Simulation summary

Compound; Symmetry; Theory; Remark; Energy of formation [eV/atom]
Mg3AgAl3Ge2; P-62m; r2SCAN; -; -0.15
KNbS2; P-6m2, hexagonal; RPA@r2SCAN; -; -1.43
CuGa2LiSSe3; Cm, monoclinic; r2SCAN; -; -0.83
AsPTe3; Cm; r2SCAN+rVV10; doubtful: it includes the strain energy of another functional's geometry; 0.08
RbIrS2; R3m; PBEsol; -; -0.75
GeSi6Sn; P3m1, trigonal; MS1; doubtful: it includes the strain energy of another functional's geometry; 0.12
BiSbSeTe2; C2/m, monoclinic; rVV10; -; -0.24
LaCuIn3; I4mm; LDA; -; -0.44
BaGa2Si2; P-3m1, trigonal; PET-OMat-S (machine-learned potential); -; -0.20
Br6RbScZn; P312, trigonal; MACE-MPA-0 (machine-learned potential); -; -1.61
As4Ba3Mg2Sr; Cm, monoclinic; r2SCAN; -; -1.28
Bi3F4O4Sb; Cm, monoclinic; rVV10; -; -1.96
Au3Mg2Y2Zn; I4mm, tetragonal; HSE06; -; -0.62
Li4Rb4SeTe3; I4mm, tetragonal; SCAN; doubtful: it includes the strain energy of another functional's geometry; -1.26
C3TaTi2; Immm, orthorhombic; rMS-RPBEl; -; -0.87
Ga2Ru3Zn; P4/mmm, tetragonal; PET-OMat-S (machine-learned potential); -; -0.12